monoclinic InGaZnO₄ (IGZO) (P2/m, no. 10), Ir_Ga defect, Ga and Zn ordered in rows, charge +3, spin 1/2, about Cs symmetry
functional: HSE06 hybrid DFT
net spin on all the Ga atoms: 0.00 electrons
net spin on all the In atoms: 0.00 electrons
net spin on all the Ir atoms: 0.51 electrons
net spin on all the O atoms: 0.49 electrons
net spin on all the Zn atoms: 0.01 electrons

wurtzite gallium nitride (P6₃mc, no. 186), V_N-Hᵢ complex, charge +1, spin 1/2, about Cs symmetry
functional: HSE06 hybrid DFT
remark: this charge is never the stable one
net spin on all the Ga atoms: 0.52 electrons
net spin on all the H atoms: 0.16 electrons
net spin on all the N atoms: 0.32 electrons

beta-gallium(III) oxide (C2/m, no. 12), Oᵢ-Oᵢ complex, charge -1, spin 1/2, about Ci symmetry
functional: PBEsol on HSE06 geometries
remark: this charge is never the stable one
net spin on all the Ga atoms: 0.00 electrons
net spin on all the O atoms: 1.00 electrons